Calculated properties

- AgSnY$_{2}$ in Amm2, No. 38: r2SCAN formation energy from the elements -0.62 eV/atom
- Ag$_{2}$BaS$_{4}$V in I222, No. 23: AM05 total magnetic moment per atom 0.12 μ_B/atom
- BeS$_{2}$Zn in Pmc2$_{1}$, No. 26: PBEsol reciprocal of the direction-averaged inverse hole effective mass 0.574 m0, Hill shear modulus 46.17 GPa, modulus of elasticity (Hill average) 117.7 GPa, energy relative to the I$\bar{4}$2d phase 12.47 meV/atom, Poisson's ratio ν$_{H}$ in the Hill approximation 0.275
- Hf$_{2}$Pt$_{9}$Ti in P$\bar{3}$m1, No. 164: HISS N(E) within ~0.4 eV of E$_{F}$ 0.241 states/eV per atom
- full-Heusler AuBiSr$_{2}$, fixed Sr$_{2}$AuSb cell: HSE06 calculated E$_{g}$ (direct) 0.683 eV
- RbScTe$_{2}$ in P$\bar{3}$m1, No. 164: MS2 formation energy from the elements -1.32 eV/atom
- BeCd3Te4 in I-42m: HSE06 calculated E$_{gap}$ 2.00 eV
- Cu3CdZn2O6 in P3m1: LDA (remark: doubtful: it includes the strain energy of another functional's geometry) formation energy from the elements -1.01 eV/atom
- Ag$_{2}$MgSSe$_{3}$Sn in Cm, No. 8: MACE-MPA-0 (machine-learned potential) Hill shear modulus 11.40 GPa, modulus of elasticity (Hill average) 31.33 GPa, Poisson's ratio ν$_{H}$ in the Hill approximation 0.375, longitudinal acoustic velocity (polycrystalline average) 3.455 km s⁻¹, v$_{t}$ (polycrystal) 1.547 km s⁻¹, elastic Debye temperature θ$_{D}$ 172.4 K
- K2MgGeSe4 in I-42m, +3.6% biaxial strain in the (110) plane: HSE06 calculated E$_{g}$ (direct) 2.950 eV
- RbCrS2 in R3m, -1% biaxial strain in the (10-10) plane: HSE06 calculated E$_{gap}$ 2.47 eV
- Mg4SSe2Te in Pmm2: MACE-MPA-0+D3(BJ) (machine-learned potential) B$_{0}$ 50 GPa